compound; system; method; remark; log10 of the rate of crossing the barrier in s⁻¹ (from the gas at 1 Torr, per free site, 25 °C); log10 of the rate of crossing the barrier in s⁻¹ (from the gas at 1 Torr, per free site, 250 °C); log10 of the rate of crossing the barrier in s⁻¹ (from the gas at 1 Torr, per free site, 600 °C); log10 of the rate constant of crossing the barrier in s⁻¹ (from the adsorbed state, 25 °C); log10 of the rate constant of crossing the barrier in s⁻¹ (from the adsorbed state, 250 °C)
Br/Si(100)-(2×1) with Br-Si-Si-Br dimers; etch step (*Si)2(*SiBr)SiBr + HF(g) → (*Si)2(*SiBr)SiF + HBr(g) (HF replacing Br), in-plane cell area of 1.18 nm²; transition-state theory on r2SCAN+rVV10; this method missed its lab check on barriers; -11.0; -5.0; -1.7; -4.9; 2.6